Computed values

formula	space group	case	functional	remark	result
amorphous gallium zinc oxide with an atomic Ga:Zn ratio of 1:5	-	Zn atom (bonded to 4 O at 1.93 to 2.04 Å) (the higher in coupling of 2 such), defect-free quenched configuration #2	LAK on r2SCAN geometries	such values missed their lab check; a learned potential made the glass	zinc-67 quadrupolar coupling C_Q 23.0 MHz
hydroxylated (-111) surface of monoclinic HfO2 with 2.3 terminal and 2.3 bridging OH groups per nm²	-	surface O atom (bonded to 3 Hf, and to Zr of the adsorbate; 1.1 Å below the adsorbate-free surface's top heavy atom) beside intact adsorbed Zr(NMe2)4, θ = 0.76 nm⁻²	r2SCAN ΔSCF on r2SCAN+rVV10 geometries	its lab check passed, but had no case like this; at best metastable, as a reacted form is lower	O 1s XPS peak position on a binding-energy scale zeroed at the adsorbate-free surface's vacuum level and calibrated with one measured line 535.14 eV; EB(O 1s) − EB(substrate O 1s) -0.07 eV; initial-state contribution to the O 1s core-level shift relative to the substrate peak 0.01 eV; final-state (screening) contribution to the O 1s binding energy shift from the substrate line -0.08 eV
reaction cyclo[C(CHC)CHCHCHCH]* → CHCHCHC(CH)CHC* on Ru(0001) precovered with 2.0 CN per nm²	-	1.02 nm² surface supercell	optB88-vdW//rev-vdW-DF2	not checked against measurements	energy change of the surface reaction, each species adsorbed on its own 0.61 eV
isolated Hf atom on a suspended pristine 1H-NbS2 monolayer	-	-	rev-vdW-DF2	not checked against measurements	Eb for penetration through the sheet, from the landing site 3.04 eV
bare a-InGaZnO4	-	C atom (bonded to H, N and C; one of 2 alike) of intact adsorbed pyridine, θ = 0.86 nm⁻²	HSE06 ΔSCF on r2SCAN+rVV10 geometries	not checked against measurements; one small patch, and a learned potential made the glass	core-level C 1s binding-energy shift (relative to C bonded to H, N and C in gaseous pyridine) 0.62 eV
amorphous WO3 with 4.1 OH per nm² (a model of tungsten's native oxide)	-	Hf(NO3)4 adsorbed, 1.46 nm² cell, gas at 10 Pa	transition-state theory on rev-vdW-DF2//r2SCAN+rVV10	not checked against measurements; one patch of a glass that a learned potential made	log10 θ_mol,eq (fractional, non-reactive) at 250 °C -5.0
hexagonal La2O3	P-3m1, no. 164	titanium-vacancy pair (Ti_La–v_La), in the lowest-energy configuration along its migration path	r²SCAN	not checked against measurements	relaxation volume in charge state -2 with the Fermi level at the valence band maximum -1.7 Å³; ΔV_rel (q = -2, EF = EC) -2.3 Å³
I loss from SiI3N(CH3)2* to give SiI2N(CH3)2* and I* on Si-terminated C49-TiSi2(021) (a axis shortest, b axis longest)	-	-	harmonic transition-state theory on RPBE//rev-vdW-DF2	-	log10 of the site-normalized backward rate constant in s⁻¹ at unit coverages, 300 °C 3.9; log10 of the fraction of gas-phase collisions with the surface that lead to reaction at 300 °C -11.9